beta-W-type Nb<sub>3</sub>In by DFT-r2SCAN -> calculated VBM–CBM gap 0.00 eV [experiment: band gap = 0 eV (a metal, no gap)]
monoclinic Cd<sub>5</sub>HgSe<sub>3</sub>Te<sub>3</sub> (Cm) by DFT-PBEsol -> calculated VBM–CBM gap 0.00 eV
A-type Sc<sub>2</sub>O<sub>3</sub>, (0001)-oriented surface, 16.7 Å thick film by DFT-PBEsol -> calculated VBM–CBM gap 3.67 eV [experiment: bulk Sc2O3 (Ia-3): band gap = 6.0 eV (approximate)]
trigonal TiSnSi<sub>2</sub>O<sub>8</sub> (P3m1) by DFT-PBEsol -> calculated VBM–CBM gap 3.46 eV